Computed values

- MnMg$_3$Se$_4$ (Pmn2$_1$): r²SCAN+rVV10 spontaneous electric polarisation (P$_s$) 51.1 μC/cm², barrier height for polarisation switching, upper bound 45.8 meV/atom, polar double-well depth (upper bound) -16.5 meV/atom, upper bound on the ideal switching field 20.0 MV/cm, total-energy difference E(nonpolar reference) − E(polar) 38.8 meV/atom